First-principles data

YSc$_2$Ga$_2$N$_5$ (space group R3m, No. 160) was studied in PET-OMAD-S (machine-learned potential), where its lowest Γ-point phonon frequency excluding acoustic modes (imaginary reported as negative) equals 73.41 cm^-1.
Cd$_2$NF (space group Fd-3m, No. 227) was studied in PET-MAD-S 1.6 (machine-learned potential), where its lowest Γ-point phonon frequency excluding acoustic modes (imaginary reported as negative) equals -44.39 cm^-1.
Within PET-MAD-S 1.6 (machine-learned potential), K$_2$Te$_5$ (space group C2/m, No. 12) is found to have a lowest Γ-point phonon frequency excluding acoustic modes (imaginary reported as negative) of 47.86 cm^-1.
Within HISS, KHI2 (space group R-3m) is found to have a lowest Γ-point phonon frequency excluding acoustic modes (imaginary reported as negative) of -91.88 cm^-1.
vacancy-ordered double perovskite Cs2HfBr6 (space group Fm-3m) (on the lattice of Cs2PoBr6) was studied in DFT (PBEsol), where its lowest Γ-point phonon frequency excluding acoustic modes (imaginary reported as negative) equals 26.52 cm^-1, its mean clamped-ion dielectric constant equals 3.343, its long-wavelength index of refraction (isotropic average) equals 1.828 and its birefringence (n$_e$ − n$_o$) equals 0.000.
Within SevenNet-0 (machine-learned potential), ReRu$_2$Sb (space group I4/mmm, No. 139) is found to have a lowest Γ-point phonon frequency excluding acoustic modes (imaginary reported as negative) of -123.2 cm^-1.
Within DFT-LDA, NiAl$_2$ (space group Fm-3m, No. 225) (in the unit cell of NiSi$_2$) is found to have a lowest Γ-point phonon frequency excluding acoustic modes (imaginary reported as negative) of 349.6 cm^-1.
Within PET-OMat-S (machine-learned potential), Ir$_2$Cu$_5$ (space group R-3m, No. 166) is found to have a lowest Γ-point phonon frequency excluding acoustic modes (imaginary reported as negative) of 45.13 cm^-1.
Within r2SCAN meta-GGA, Ta$_3$Mn$_2$Ag (space group P4/mmm, No. 123) is found to have a lowest Γ-point phonon frequency excluding acoustic modes (imaginary reported as negative) of 70.45 cm^-1.
CaLi$_2$SiTe$_4$ (space group I-42m, No. 121) was studied in DFT (PBEsol), where its lowest Γ-point phonon frequency excluding acoustic modes (imaginary reported as negative) equals 51.15 cm^-1.
C$_9$H$_5$N (space group P-1, No. 2) (1.5 GPa) was studied in r²SCAN+D3(BJ), where its lowest Γ-point phonon frequency excluding acoustic modes (imaginary reported as negative) equals 37.92 cm^-1.
Within rVV10, neptunyl(VI) fluoride (space group R-3m, No. 166) ([11-20] axis strained uniaxially by +1%) is found to have a lowest Γ-point phonon frequency excluding acoustic modes (imaginary reported as negative) of 84.49 cm^-1.
Within MACE-MPA-0 (machine-learned potential), CrFe$_5$Cu$_2$ (space group I4/mmm, No. 139) is found to have a lowest Γ-point phonon frequency excluding acoustic modes (imaginary reported as negative) of 101.7 cm^-1.
Ta$_5$Ni (space group Cmmm, No. 65) was studied in EAM (force field), where its lowest Γ-point phonon frequency excluding acoustic modes (imaginary reported as negative) equals 32.73 cm^-1.
Within r2SCAN meta-GGA, Y$_3$PdIn$_5$ (space group P-62m, No. 189) is found to have a lowest Γ-point phonon frequency excluding acoustic modes (imaginary reported as negative) of 69.49 cm^-1.
COSe (space group R3m, No. 160) (+4.5% equibiaxial strain in (10-10)) was studied in rVV10, where its lowest Γ-point phonon frequency excluding acoustic modes (imaginary reported as negative) equals 80.27 cm^-1.